Calculated properties

Formula & Symmetry & Case & Functional & Remark & Result \\
\hline
trigonal AgAu2SrZn2 & P-3m1, trigonal & neutral Au(Ag), relative to the pure elements, supercell of 36 atoms & r²SCAN+D3(BJ)-ATM & doubtful: it includes the strain energy of another functional's geometry & formation energy -0.2 eV \\
Ta6NbCo6 & R-3m & - & DFT (PBEsol) & - & lowest optical phonon at the zone centre (negative if imaginary) 66.21 cm⁻¹ \\
tetragonal Cu3Ni(100) surface & I4/mmm, tetragonal & 8.9 Å thick film & r²SCAN-L & - & density of states within about 0.2 eV of the Fermi level 0.483 states/eV per atom \\
cubic AuSb & Fm-3m, cubic & neutral Ar(i), 32-atom simulation cell & DFT (PBEsol) & - & largest shift of a host atom 2.569 Å \\
orthorhombic AlCuNi2 & Pmmm, orthorhombic & - & PET-OMat-S (machine-learned potential) & - & bulk modulus 167 GPa \\
monoclinic Al4CoCu5(010) surface & C2/m, monoclinic & 5.9 Å thick film & DFT (r2SCAN) & - & work function 4.7 eV \\
Cs2TeI4 & I4/mmm & (101) surface, 19.3 Å film & DFT (PBEsol) & - & ionization energy 4.9 eV \\
hexagonal Te2Y6Zn & P-62m, hexagonal & - & hybrid DFT (HSE06) & - & density of states within about 0.4 eV of the Fermi level 0.947 states/eV per atom \\
orthorhombic ordered Zr0.5Ti1.5N(010) surface & Amm2, orthorhombic & 3.5 Å thick film & MACE-MPA-0 (machine-learned potential) & - & surface energy 2.0 J/m2 \\
orthorhombic GdPd2Si(100) surface & Pnma, orthorhombic & 3.7 Å thick film & DFT (r2SCAN) & - & surface energy 1.6 J/m2 \\
rhombohedral BiInTe2(11-20) surface & R3m, rhombohedral & 8.8 Å thick film & TASK & - & calculated smallest direct gap 1.436 eV \\
monoclinic Pt3S8Sn & P2/m, monoclinic & sheet, 1L nanosheet & HLE17 & - & ionization energy 7.8 eV \\
BaMgS2O8 & R-3 & - & DFT (r2SCAN) & - & mean electron effective mass 0.50 m_e \\
Sc2SbSe & P-6m2 & (11-20) surface, 7.9 Å film & DFT (PBEsol) & - & surface energy 1.0 J/m2 \\
orthorhombic AgInTe2 (silver indium ditelluride) & Pna2_1, orthorhombic & (010) face, 13.6 Å thick film & TASK & - & ionization energy 5.3 eV \\
monoclinic ordered Rb3Ta0.5Nb0.5Se3Te & Cm, monoclinic & - & DFT-LDA & - & mean electron effective mass 1.01 m_e \\
V5Se4 & I4/m & (101) surface, 9.2 Å film & DFT (PBEsol) & - & surface energy 1.6 J/m2 \\
Sc4AuGa3 & P4/mmm & (110) surface, 7.1 Å film & DFT (PBEsol) & - & surface energy 1.3 J/m2 \\
orthorhombic ordered Ba0.5Ca0.5Al2Se2Te2 & C222, orthorhombic & - & hybrid DFT (HSE06) & - & volume 31 Å³/atom \\
orthorhombic ordered Hf1.5Ti0.5VSi2Ge & Pmm2, orthorhombic & - & DFT-LDA & doubtful: it includes the strain energy of another functional's geometry & energy of mixing from Ti2VSi2Ge and Hf2VSi2Ge in the Cmmm structure 9.230 meV/atom \\
MgAgAs-type GePtTi & - & Na(Pt), 1 in every 8 substituted & PBEsol+DMFT & - & largest lasting moment of a d shell in the paramagnet 0.265 μB; largest instantaneous moment of a d shell 1.609 μB \\
tetragonal FeGe2RuSr & I-4m2, tetragonal & Ga(Ge), 25% Ga-doped & DFT (PBEsol) & - & lattice constant a 4.063 Å; lattice constant c 10.97 Å; mean distance from the doped site to its 4 nearest neighbours 2.454 Å; change in volume per atom 0.533 % \\
monoclinic Cl2PtTe & P2_1/m, monoclinic & Sb(Pt), 1 in every 8 substituted & vdW-DF-cx & - & calculated widest gap near the Fermi level 0.541 eV; calculated gap between filled and empty levels 0.062 eV \\
monoclinic Ag3Ga8Y3 & C2/m, monoclinic & Zr(Y) (17-fold site), 1 in every 6 substituted & DFT (PBEsol) & - & density of states within about 0.4 eV of the Fermi level 0.340 states/eV per atom \\